Computed values

| Crystal | Symmetry | Theory | Remark | Result |
|---|---|---|---|---|
| MnInMoO4 | Imma | r2SCAN+U | - | maximum local magnetic moment 4.11 Bohr magnetons; magnetisation μ0M 0.00 T; FM stabilisation energy against the most favourable competing order -63 meV per magnetic atom |
| Mg₃NiO₄ | Pm3̄m | r2SCAN+U | - | maximum local magnetic moment 1.65 Bohr magnetons; magnetisation μ0M 0.00 T; FM stabilisation energy against the most favourable competing order -138 meV per magnetic atom |
| Mn₂AlO₂F₃ | Cm | r2SCAN+U | - | maximum local magnetic moment 4.22 Bohr magnetons; magnetisation μ0M 0.00 T; FM stabilisation energy against the most favourable competing order -24 meV per magnetic atom |
| Co3Ni3Cu | R-3m | r2SCAN | the magnetic order is undecided | maximum local magnetic moment 2.02 Bohr magnetons; magnetisation μ0M 0.00 T; abs(P(EF)) 0.00 %; FM stabilisation energy against the most favourable competing order 0.0 meV per magnetic atom |